First-principles data

crystal & symmetry & system & method & remark & result \\
\hline
alpha-quartz SiO$_{2}$ & P3$_{2}$21, No. 154 & Pt substituting for Si (Pt$_{Si}$), charge 0, spin 1, about C2 symmetry, nucleus: O with 1 Si at 1.63 Å and 1 Pt at 1.89 Å, 1.89 Å from the atom with the most spin, mean of 2 alike & PBEsol on HSE06 geometries & - & Fermi contact hyperfine coupling a$_{iso}$ of ¹⁷O -5.17 MHz; ¹⁷O dipolar hyperfine coupling T (A∥ = a$_{iso}$ + 2T) -17.3 MHz; e²qQ/h for ¹⁷O -5.85 MHz; net unpaired spin inside the atomic Voronoi polyhedron 0.232 electrons \\
m-HfO$_{2}$ & - & Sn–H defect pair (Sn$_{Hf}$–H$_{i}$), charge 0, spin 1/2, about C1 symmetry, nucleus: O with 2 Hf at 2.02 to 2.10 Å and 1 Sn at 2.05 Å, 2.05 Å from the atom with the most spin & r2SCAN on HSE06 geometries & this charge is never the stable one; in a test radical the isotropic part was over 25% off the all-electron value & Fermi contact hyperfine coupling a$_{iso}$ of ¹⁷O -70.7 MHz; ¹⁷O dipolar hyperfine coupling T (A∥ = a$_{iso}$ + 2T) -10.5 MHz \\